{"compound": "orthorhombic Ga5AlP6", "space_group": "C222, orthorhombic", "system": "(001) in-plane biaxial strain of -2.4%", "method": "GFN1-xTB (tight binding)", "atomic volume [Å^3/atom]": 21.7}